Compound; Symmetry; System; Method; Result
N3Ti2Zr; P-3m1, trigonal; -; optB86b-vdW; density of states within about 0.2 eV of the Fermi level 0.360 states/eV per atom
CaO4SrV; I4mm, tetragonal; -1.6% uniaxial strain along [001]; revPBE; "density of states within about 0.2 eV of the Fermi level 0.339 states/eV per atom; spin polarisation near the Fermi level 84.57 %; largest spin moment on one atom 0.752 μB"
FePtNi6; Pmm2; -1.5% biaxial strain in the (001) plane; TPSS; "density of states within about 0.2 eV of the Fermi level 1.216 states/eV per atom; spin polarisation near the Fermi level -71.24 %; largest spin moment on one atom 2.956 μB"
BeSiAs2; P-6m2; -; LDA; "density of states within about 0.2 eV of the Fermi level 0.498 states/eV per atom; mean Fermi velocity 6.835 10⁵ m/s"